DFT results

molybdenum aluminum germanide (MoAlGe) in P3212 | r2SCAN meta-GGA | modulus of rigidity 121 GPa | modulus of elasticity in tension 295 GPa
Sc7Si12 in P6/m | DFT (PBEsol) | atomic volume 16.6 Å³ per atom